* monoclinic hafnium(IV) oxide [P2₁/c], barium substitutional on hafnium next to a magnesium substitutional on hafnium (Ba_Hf–Mg_Hf): r2SCAN meta-GGA binding energy of the complex for Ba_Hf⁻² + Mg_Hf⁻² ⇌ (Ba_Hf-Mg_Hf)⁻⁴ (positive means attraction) -0.26 eV
* ordered Hf₀.₅Zr₀.₅O₂ [Pc], tantalum substitutional on hafnium next to the oxygen vacancy (Ta_Hf–V_O), ordered alloy phase: r2SCAN meta-GGA (remark: some electrons of Ta_Hf(-3) may be the host's own) binding energy of the complex for Ta_Hf⁻³ + V_O⁰ ⇌ (Ta_Hf-V_O)⁻³ (positive means attraction) 1.25 eV
* m-zirconium(IV) oxide, niobium substitutional on zirconium next to fluorine in an interstitial position (Nb_Zr–Fᵢ): HSE06 hybrid DFT (remark: Nb_Zr–F_i(+2) can rearrange into a lower defect; Nb_Zr–F_i(+2) is lower with its parts further apart; Nb_Zr–F_i can rearrange into a lower defect; the host may rearrange around Nb_Zr–F_i(+2); F_i(+1) can rearrange into a lower defect; F_i can rearrange into a lower defect) binding energy of the complex for Nb_Zr⁺¹ + Fᵢ⁺¹ ⇌ (Nb_Zr-Fᵢ)⁺² (positive means attraction) -0.16 eV
* quartz (silicon(IV) oxide) [P3₂21], germanium substitutional on silicon next to a germanium substitutional on silicon (Ge_Si–Ge_Si): HSE06 hybrid DFT binding energy of the complex for p-type limit, E_F = E_v (positive means attraction) 0.01 eV, binding energy of the complex for E_F = E_v + E_g/2 (positive means attraction) 0.01 eV, binding energy of the complex for neutral defects (positive means attraction) 0.01 eV